Simulation summary

r²SCAN run on Sn2Pd5Mn3 (01-15) surface [R-3m] finished: surface energy σ = 1.37 J/m2
HSE06 run on Ca3AlN3 [P21/c] finished: calculated min. direct gap = 3.77 eV
PBEsol+DMFT at 600 K with a fixed double counting, paramagnetic run on GaMnB [Cmmm] finished: band gap of the paramagnetic state from DMFT = 0.0 eV, DMFT mass enhancement = 2.20, DMFT Sommerfeld coefficient per mole of formula units = 12.7 mJ/(mol K²), largest equal-time local moment ⟨m_z²⟩^(1/2) from dynamical mean-field theory (DMFT) = 2.12 μ_B, largest long-lived local moment of the paramagnet along a single axis from dynamical mean-field theory = 0.90 μ_B
r²SCAN run on FeScP [Pnma] finished: heat of formation = -1.07 eV atom⁻¹
G0W0 with spin-orbit coupling run on Li8TaNb7O24 [R3] finished: calculated E_g = 5.35 eV
r²SCAN run on MgAl2SiN4 [Pmn21], (230) surface finished: surface energy σ = 2.24 J/m2
a constant relaxation time in r²SCAN with spin-orbit coupling run on sulvanite NbCu3S4, temperature: 300, doping: 20 finished: thermopower at 300 K for electron doping of 10²⁰ cm⁻³ within the constant scattering time approximation = -230 uV/K, p-type Seebeck coefficient S (CRTA, p = 10²⁰ cm⁻³, T = 300 K) = 202 uV/K
r²SCAN+U run on Hg2MgSe3 [Imm2] finished: K_0 = 49 GPa
r²SCAN+rVV10 run on RuO3 [P6322] finished: total magnetic moment per atom = 0.00 μ_B/atom
r²SCAN run on Hf2Rh [Fd-3m] finished: atomic volume = 19.4 Å^3/atom
r²SCAN run on monoclinic ZrO2 [P2_1/c] finished: mean linear thermal expansion coefficient at 300 K within the full quasi-harmonic approximation (r2SCAN) = 6.1 ×10⁻⁶ K⁻¹, proportion of the positive part of the thermal expansion coefficient α at 300 K cancelled by phonons with Grüneisen parameter γ < 0, from the r2SCAN functional = 1 %, lowest linear thermal expansion coefficient in any direction at 300 K (r2SCAN) = 1.9 ×10⁻⁶ K⁻¹, maximum directional CTE α_max (r2SCAN, 300 K) = 11.4 ×10⁻⁶ K⁻¹; vs observed: linear thermal expansion coefficient = 7.56 10⁻⁶/K (monoclinic)
r²SCAN run on BeSiAsP (1 1 0) surface [I2_12_12_1] finished: surface energy σ = 1.09 J/m2